DFT results

[DFT-HSE06] diamond cubic Si (space group Fd-3m), Zn on Si's site next to interstitial H, charge 0, spin 1/2, about C1 symmetry, nucleus: Si with 4 Si at 2.36 to 2.37 Å, 3.76 Å from the atom with the most spin (remark: probably depends on the cell's size; the isotropic part lacks core polarization): principal ²⁹Si hyperfine value (smallest in size) = -4.86 MHz, principal ²⁹Si hyperfine value (middle in size) = -5.41 MHz, principal ²⁹Si hyperfine value (largest in size) = -18.9 MHz